sapphire (Al<sub>2</sub>O<sub>3</sub>), cadmium-on-aluminum substitution, N↑ − N↓ equivalent to 1 μB at q = 0 and 0 μB at q = -1; HISS (remark: from an extrapolated curve; such barriers missed their lab check, and real ones can be far lower); hole capture barrier E<sub>b</sub> (classical, CCD, initial charge state q = -1) 0.14 eV
Al(Me-amd)(CH3)2 adsorbed on Ru(0001), Me-amd: N,N'-dimethylacetamidinate; rev-vdW-DF2 (remark: a bond is so stretched that an adsorbate may be little more than its pieces; some starts fell apart, so it may be short-lived); smallest bond length between Al of the adsorbate and Ru of the surface 2.50 Å; smallest bond length between C of the adsorbate and Ru of the surface 2.21 Å; smallest bond length between H of the adsorbate and Ru of the surface 1.87 Å; smallest bond length between N of the adsorbate and Ru of the surface 2.12 Å; d_Al–C of the adsorbed species 1.97 Å; d_C–H of the adsorbed species 1.18 Å
amorphous InGaZnO<sub>4</sub> (a-InGaZnO<sub>4</sub>), Zn atom (with a share of the trapped electrons; neighbours O at 1.99, 2.04, 2.04 and 2.19 Å; nearest metal In at 2.67 Å; 2.19 Å from the defect) at an O vacancy holding one H (charge -1; as H on metal; the missing O was bonded to 2 In, 1 Ga and 1 Zn; nearest metals In at 2.1 Å, Ga at 2.1 Å, Zn at 2.2 Å, In at 2.3 Å and Zn at 3.3 Å); r2SCAN meta-GGA (remark: not checked against measurements; a learned potential made the glass; it may ionize in a larger cell; metals trap two of the electrons, and in HSE06 such forms are almost never as stable as charge +1; without the cell's charged background, about 0.2 eV higher per unit of positive charge; with the core hole its sign may differ); initial-state Zn 1s core-level binding energy shift relative to the Zn average in the defect-free film 0.22 eV; Zn 1s binding energy shift in the initial-state approximation, relative to the same atom without the defect 0.71 eV
bare tungsten(110), reaction MoCl5 → MoCl4* + Cl* at a full inhibitor layer of thiophene (bound by thiophene → C4H4S*; 2.7 per nm²), surface cell area 1.48 nm²; r²SCAN+rVV10 (remark: not checked against measurements); ΔE<sub>rxn</sub> (separated reactants → adsorbed products) -2.05 eV
2H-MoS2 (P63/mmc), Ge on S's site; DD-RSH-CAM; emission linewidth at 300 K for hole capture by the -2 charge state 0.18 eV
first intermediate in the aqueous cleavage of the Si-O bond of Si(OH)3-OH by HF, 2 further explicit waters, etchant at 1 mol/L, associative path; at this point: adduct; B3LYP-D4/C-PCM; Si–O(leaving group) distance 1.717 Å; d(Si–F) of the new bond 1.753 Å; entering group–reaction centre–leaving group bond angle 88 °
gas-phase ion-pair formation e⁻ + WOF4(OMe2) → WOF3(OMe2)⁺ + F⁻ + e⁻; ωB97M-V//ωB97X-D3(BJ) (remark: not checked against measurements); 0 K thermochemical threshold energy 9.19 eV
gaseous Ir(PF3)3, name: tris(trifluorophosphine)iridium; binary-encounter-Bethe (BEB) theory on Hartree-Fock orbitals with an ωB97M-V threshold (remark: not checked against measurements; Hartree-Fock's electronic state may differ from DFT's); total electron impact ionisation cross-section at 10 eV 0.180 Å²; total electron impact ionisation cross-section at 12 eV 0.658 Å²; total electron impact ionisation cross-section at 15 eV 1.78 Å²; total electron impact ionisation cross-section at 20 eV 3.86 Å²; total electron impact ionisation cross-section at 30 eV 9.56 Å²; total electron impact ionisation cross-section at 50 eV 16.0 Å²
amorphous Ga-Zn oxide (Ga:Zn = 2:1), Ga atom (bonded to 5 O; to 4 O without the defect; 2.51 Å from the defect) at interstitial H (charge -1; as a hydroxyl; nearest metals Ga at 2.4 Å, Ga at 2.4 Å, Ga at 2.5 Å, Ga at 2.5 Å and Ga at 2.6 Å); r2SCAN meta-GGA (remark: such values missed their lab check; a learned potential made the glass; metals trap two of the electrons, and in HSE06 such forms are almost never as stable as charge +1); ⁷¹Ga quadrupolar coupling constant C_Q 27.2 MHz; η<sub>Q</sub> 0.59
TiSi<sub>2</sub>(131) surface step SiH<sub>2</sub>(ad) → SiH(ad) + H(ad) (Strukturbericht C54, Si/Ti-terminated, cell edges a < b < c); RPBE//rev-vdW-DF2; E<sub>TS</sub> − E<sub>IS</sub>, with the adsorbed reactant as initial state 0.32 eV
gas-phase reaction SnMe3(CF3) → SnMe3 + CF3; PBE0-D3(BJ); bond dissociation enthalpy at 298 K 278.8 kJ/mol; ΔS of reaction at T = 298 K and p = 1 bar 176 J/(mol K)
Si(100)-(2×1) with every dimer capped by one OH and one H, the OH groups aligned on one side of the row, O atom (in CO; bonded to C) of reacted CO (inserted into a surface Si-Si bond), coverage 0.85 × 10¹⁴ cm⁻²; PBEsol ΔSCF on r²SCAN+rVV10 geometries (remark: not checked against measurements; other products may be lower; less sure, as electrons probably drifted into a level that the hole pulls down); O 1s binding energy shift relative to O bonded to C in gas-phase CO -7.37 eV
amorphous HfO<sub>2</sub> surface with an OH density of 6.7 nm⁻², reaction O-H* + Hf(NMe2)4 → O-Hf(NMe2)3* + HNMe2 (Hf(NMe2)4 = tetrakis(dimethylamido)hafnium) at a full inhibitor layer of butylphosphonic acid (bound by BuPO3H2 + OH* → PC4H10O3* + H2O; 3.3 per nm²), surface cell area 1.19 nm²; ωB97M-V//r²SCAN+rVV10 (remark: not checked against measurements; one patch of a glass that a learned potential made); ΔE<sub>rxn</sub> (separated reactants → adsorbed products) 0.83 eV; reaction energy from the separated reactants to the separated products -0.26 eV
methylated amorphous SiO<sub>2</sub> as a model for SiOCH, with 2.8 Si–CH<sub>3</sub> nm⁻² and 1.4 OH nm⁻², reaction O-H* + Mo(NtBu)2(NMe2)2 → O-Mo(NtBu)(NHtBu)(NMe2)2* (Mo(NtBu)2(NMe2)2 = bis(tert-butylimido)bis(dimethylamido)molybdenum), surface cell area 1.45 nm²; optB88-vdW//r²SCAN+rVV10 (remark: not checked against measurements; one patch of a glass that a learned potential made; the slab may have a lower form); ΔE<sub>rxn</sub> (separated reactants → adsorbed products) -1.56 eV
Mo (Im-3m, no. 229), [1-11] step on the (110) surface, vicinal model: unreconstructed (5 4 -1), single-height steps, terrace width = 11.5 Å; DFT (PBEsol); relaxation-induced lowering of the step energy E<sub>step</sub> per repeat unit along the edge 172 meV; broken-bond count per step-edge repeat length (terrace contribution subtracted, neighbour cut-off 3.25 Å) 2; periodicity L along the step direction 2.71 Å; ledge height 2.21 Å
gas-phase electron-impact dissociative ionization RuCl(CO)<sub>3</sub> + e⁻ → CO⁺ + RuCl(CO)<sub>2</sub> + 2e⁻; ωB97M-V//ωB97X-D3(BJ) (remark: not checked against measurements); 0 K thermochemical threshold energy 15.38 eV